With r2SCAN, we obtain for CaPt3P (calcium platinum phosphide) (P4/nmm, tetragonal) a K0 of 154 GPa.
With r2SCAN, we obtain for Ca2IrZn3Ge4 (calcium iridium zinc germanide) (P-4m2, tetragonal) an average QTAIM charge of Ca of 1.41 e, an average QTAIM charge of Ir of -1.11 e, an average QTAIM charge of Zn of 0.03 e and an average QTAIM charge of Ge of -0.45 e.
Calculations on SrCuMnS3 (P21/m) with r2SCAN yield a mean atomic volume of 19.2 A^3/atom.
Calculations on TiMoSn4 intermetallic (I4/mcm, tetragonal) with r2SCAN yield an unscreened plasma frequency of 2.64 eV, a Fermi velocity vF (rms) of 4.36 ×10⁵ m/s, a resistivity–mean free path product (ρλ) of 35.7 ×10⁻¹⁶ Ω m², a smallest principal plasma frequency of 2.46 eV, a largest principal plasma frequency of 2.73 eV and a resistivity × MFP along the best axis of 34.7 ×10⁻¹⁶ Ω m².
With r2SCAN, we obtain for LaPdZn2Si (Imm2) an average Bader volume of La of 21.9 Å3, an average Bader volume of Pd of 21.1 Å3, an average Bader volume of Zn of 16.1 Å3 and an average Bader volume of Si of 18.9 Å3.
With r2SCAN, we obtain for Sc3Zr2Al3 (Immm) a volume-specific absorption cross-section σ_abs/V of a small sphere in H₂O (400–700 nm) of 17 μm²/μm³ and a volume-specific absorption cross-section σ_abs/V of a small sphere in H₂O (700–1350 nm) of 4.8 μm²/μm³.
Calculations on ZnPt(NH3)4(C2O4)2·4H2O (Immm, orthorhombic) with r²SCAN+rVV10 yield a number of 5d electrons per platinum atom in filled states of 8.6, an occupied Pt 5d band centre relative to the VBM of -0.85 eV, a number of 2p electrons per carbon atom in filled states of 1.9, an occupied C 2p band centre relative to the VBM of -6.71 eV, a number of 2p electrons per oxygen atom in filled states of 4.9 and an occupied O 2p band centre relative to the VBM of -3.99 eV.
With r2SCAN, we obtain for Ca2MgN2 (calcium magnesium nitride) (P2_1/c, monoclinic) a bandgap pressure coefficient αP of 112 meV/GPa, a calculated derivative of the band gap with respect to ln V of -5.94 eV, a calculated slope of the minimum direct gap vs. ln(V/V0) of -5.94 eV and an inverse volume compressibility of 53.0 GPa.
With r2SCAN, we obtain for LaCoSn2 intermetallic (Cmcm, orthorhombic) an average QTAIM charge of La of 1.43 e, an average QTAIM charge of Co of -0.53 e and an average QTAIM charge of Sn of -0.45 e.
With r2SCAN, we obtain for Y5ZnS4 (yttrium zinc sulfide) (I4/m, tetragonal) an unscreened plasma frequency of 2.68 eV, a Fermi velocity vF (rms) of 4.40 ×10⁵ m/s, a resistivity–mean free path product (ρλ) of 32.2 ×10⁻¹⁶ Ω m², a smallest principal plasma frequency of 2.62 eV, a largest principal plasma frequency of 2.80 eV and a resistivity × MFP along the best axis of 29.7 ×10⁻¹⁶ Ω m².
Calculations on ZrCr2 (Cmcm) with r2SCAN yield a μ0M of 0.033 T and a P(EF) of -5 %.
Calculations on GeSe3Sr2 (C2/c, monoclinic) with HSE06 yield a calculated smallest valence-to-conduction band separation at the same k-point of 2.92 eV and a calculated band gap with SOC of 2.78 eV.
With r²SCAN+rVV10, we obtain for CeRbS4Si (P2_1, monoclinic) a μ0M of 0.063 T.
Calculations on K3VO4 (potassium vanadium oxide) (I-42m, tetragonal) with r2SCAN yield an ab-plane effective electron mass of 1.6 mₑ and a c-axis electron effective mass of 1.7 mₑ.
Calculations on BrCe2Cl3H2 (P3m1, trigonal) with r²SCAN+rVV10 yield an in-plane (ab) hole effective mass of 19 mₑ.
Calculations on YHf3Fe8 intermetallic (R3m, rhombohedral) with r2SCAN yield an Y-site μ_spin magnitude (incl. SOC) of 0.44 μB, a Fe-site μ_spin magnitude (incl. SOC) of 2.49 μB and a total spin magnetic moment with spin-orbit coupling of 14.48 μB per formula unit.